At the DFT (LDA) level, a (001)-oriented film of BiZrSc (≈8-Å-thick layer, indices in the ordered crystal's lattice basis) shows a work function of 3.2 eV.